Calculated properties

We ran PBEsol on ordered Sc₀.₂₅Ga₀.₅Al₀.₂₅N (P2/m) and found that its conduction-band effective mass is 0.29 m_0.
When ordered Mg₀.₈Zn₀.₂S (I4/m) is calculated with r2SCAN, the calculated E_g is 2.4 eV.